| compound | symmetry | system | functional | remark | result |
|---|---|---|---|---|---|
| single Ru-for-Mo substitution in the uppermost atomic plane of Mo(111) | - | - | RPBE on rescaled rev-vdW-DF2 geometries | the same calculation in rev-vdW-DF2 missed its lab check on pure metals | E_f(Ru_Mo) with respect to solid Ru and Mo -0.24 eV; ΔE_seg (this site minus the equivalent site at 5.2 Å depth) -0.79 eV |
| Σ9 (114)[1-10] symmetric tilt grain boundary in diamond-cubic C | - | - | HSE | from thin grains and few k-points, so it can be tenths of an eV off; a lower structure may exist; the cell has a built-in field | computed Eg 5.46 eV; EHO − E_VBM(bulk) -0.46 eV; E_LUL − E_CBM,bulk -0.36 eV |
| Ge(100) 2×1 with both atoms of every dimer bearing one Cl | - | etch step (*Ge)2GeCl2 + Cl(g) → (*Ge)GeCl3 + *Ge• (Cl• breaking the Ge-Ge back bond; once the site has reacted with 1 Cl2), lateral cell area of 1.28 nm² | rev-vdW-DF2//r²SCAN+rVV10 | r2SCAN+rVV10 missed its lab check on barriers; includes the strain of a crowded layer; semilocal DFT tends to lower or remove radicals' barriers; the path was followed in a higher electronic state; without the halogen atom's spin-orbit coupling | ETS relative to the separated reactants -0.39 eV |
| hydroxylated (101) face of α-cristobalite (SiO2) bearing 4.9 Q³ silanols per nm² | - | etch step (*NH)SiF3 + HF(g) + H2O(g) → *NH2 + H2O(g) + SiF4(g) (HF breaking the last Si-N back bond, with H2O as the proton's relay), periodic slab with a lateral area of 1.63 nm² | transition-state theory on HSE06-D3(BJ)//r²SCAN+rVV10 with a ωB97M-V cluster correction | r2SCAN+rVV10 missed its lab check on barriers; a lower path may exist | log₁₀ of the surface reaction rate constant k (s⁻¹) from the adsorbed state at 25 °C -4.0; log₁₀ of the surface reaction rate constant k (s⁻¹) from the adsorbed state at 250 °C 2.3; log₁₀ of the surface reaction rate constant k (s⁻¹) from the adsorbed state at 600 °C 5.6 |
| step in which adsorbed CH2CHCHCHCHCHCC and adsorbed O react to give adsorbed CHCHCHCHCHCHCC and adsorbed OH on Cu(111) | - | - | optB88-vdW//rev-vdW-DF2 | not checked against measurements | ΔEr (each adsorbed species calculated separately) 0.21 eV |
| amorphous InGaZnO4 quenched at 3 K/ps | - | O atom (bonded to 2 Ga and 1 Zn; 2.92 Å from the defect) at an O vacancy holding one H (charge -1; as H on metal; the missing O was bonded to 1 Ga and 2 Zn; nearest metals Ga at 1.8 Å, Zn at 2.0 Å, Zn at 2.7 Å, Ga at 3.0 Å and Ga at 3.3 Å) | LAK on r²SCAN geometries | such values missed their lab check; a learned potential made the glass; metals trap two of the electrons, and in HSE06 such forms are almost never as stable as charge +1; includes a lasting rearrangement of the glass | ¹⁷O C_Q 5.32 MHz |
| reaction SiH4* + I* → SiH3* + HI* on Si-terminated ZrSi2(021) (axes c < a < b) | - | - | optB88-vdW//rev-vdW-DF2 | the same calculation in rev-vdW-DF2 missed its lab check | barrier height from the separately adsorbed reactants 1.66 eV |
| gas-phase dissociation La(iPr-fmd)⁺ (rearranged) → La + iPr-fmd⁺ (rearranged) | - | iPr-fmd: N,N'-diisopropylformamidinato | ωB97M-V//ωB97X-D3(BJ) | not checked against measurements; an atom's spin-orbit lowering may be too small | D(0 K) 5.52 eV |
| alpha-Al2O3 | R-3c | Mg on Al's site next to a vacancy of Al, charge -1, spin 1/2, about C1 symmetry, nucleus: O with 3 Al at 1.82 to 1.94 Å and 1 Mg at 1.94 Å, 2.69 Å from the atom with the most spin | DD-PBE0 on HSE06 geometries | the ground state is unsure | ¹⁷O isotropic hyperfine coupling constant -3.08 MHz; b(¹⁷O) in A∥ = a + 2b -2.78 MHz; ¹⁷O CQ 2.31 MHz; N↑ − N↓ in the atom's Voronoi cell 0.013 electrons |
| Ta3Br7 | Cmce | - | rev-vdW-DF2 | - | minimum Br-Ta distance 2.587 Å; nearest-neighbour Ta-Ta distance 2.859 Å |
| gas-phase reaction SiCl2(OiPr)2 → SiCl(OiPr)2 + Cl | - | - | r²SCAN-D4//PBE0-D3(BJ) | - | ΔH_diss(298 K) of the bond 473.5 kJ/mol |
| bare RuAl(110) surface | - | C atom (bonded to H, O and 2 C) of intact adsorbed iPrOH, surface concentration Γ = 1.00 nm⁻² | r²SCAN on r²SCAN+rVV10 geometries | - | ground-state partial charge on C from Bader analysis 0.45 e; Bader charge on C in the core-hole state, including the charge of the hole -0.61 e; Bader electrons gained by the adsorbate upon core-hole creation (overestimates the charge transfer) 0.39 |